Computed values

Compound  Space group  System  Theory  Remark  Surface energy per unit area [J m⁻²]
V7Sn(100)  I4/mmm  d_slab = 8.5 Å  DFT (LDA)  doubtful: it includes the strain energy of another functional's geometry  2.49
PtCu8(001)  I4/mmm  d_slab = 7.3 Å  DFT-r2SCAN  -  1.77
Sn2Si3C2Ge3(100)  I-4m2  d_slab = 3.7 Å  DFT-HSE06  doubtful: it includes the strain energy of another functional's geometry  0.84
MnFe7  Cmmm  (100) surface, 5.6 Å film  HSE12s  doubtful: it includes the strain energy of another functional's geometry  0.92
FePdSb4(010)  P21/c  d_slab = 6.4 Å  HISS  doubtful: it includes the strain energy of another functional's geometry  0.62
AgCu4Al2(100)  I4/mmm  d_slab = 4.5 Å  DFT-r2SCAN  -  1.64
Sr2CdSb2(110)  Cmc21  d_slab = 9.1 Å  DFT-PBEsol  -  0.78
VFe2Pt2(110)  C2/m  d_slab = 9.5 Å  SevenNet-l3i5 (machine-learned potential)  -  2.24
CsVSe3(110)  C2221  d_slab = 19.4 Å  DFT (LDA)  doubtful: it includes the strain energy of another functional's geometry  0.20
Cr2Rh5(001)  C2/c  d_slab = 13.5 Å  DFT-PBEsol  -  2.96
Sc4AsSe4  I4/m  (110) surface, 12.0 Å film  DFT-PBEsol  -  0.97
MnCoZn2(100)  I4/mmm  d_slab = 7.3 Å  DFT-PBEsol  -  1.80
InGa2Al2P5  Cm  (010) surface, 3.9 Å film  r2SCAN+SOC  doubtful: it includes the strain energy of another functional's geometry  0.72
Zr2CuGe4(001)  Cmcm  d_slab = 9.4 Å  PET-OMat-S (machine-learned potential)  -  1.39
Ca3Mg4Sc(110)  P4/mmm  d_slab = 5.3 Å  DFT-PBEsol  -  0.70
Mg2TaN3(010)  C2/m  d_slab = 13.9 Å  DFT-HSE06  doubtful: it includes the strain energy of another functional's geometry  3.31
BiSF(11-20)  P63mc  d_slab = 4.0 Å  DFT-r2SCAN  -  0.33
Sc2RuZn2(101)  I4/mmm  d_slab = 12.6 Å  DFT-HSE06  doubtful: it includes the strain energy of another functional's geometry  1.83
IrIn5  I4/mcm  (100) surface, 10.6 Å film  optB88-vdW  doubtful: it includes the strain energy of another functional's geometry  0.65
La6In2Sb  P-62m  (10-10) surface, 7.5 Å film  DFT-r2SCAN  -  0.93
Au5Zn2Al2  C2/m  (010) surface, 4.4 Å film  DFT-HSE06  doubtful: it includes the strain energy of another functional's geometry  0.77
NiAgCu2(100)  I4/mmm  d_slab = 7.5 Å  DFT-HSE06  doubtful: it includes the strain energy of another functional's geometry  1.31
La2LuScO6(11-20)  P3m1  d_slab = 7.4 Å  DFT-HSE06  -  0.83
MnZn2N3(110)  Cmc21  d_slab = 9.4 Å  DFT-PBEsol  not the ground state  1.51